DFT results

Crystal, Case, Method, Remark, Bond dissociation energy at 0 K [eV]
gas-phase dissociation Ir(thd)(CO) → Ir(CO) + thd, "thd: 2,2,6,6-tetramethyl-3,5-heptanedionato", ωB97M-V//ωB97X-D3(BJ), not checked against measurements, 3.63
gas-phase dissociation GeF4(NHMe2) → GeF3(NHMe2) + F, -, B2GP-PLYP-D3(BJ)//ωB97X-D3(BJ), not checked against measurements, 5.34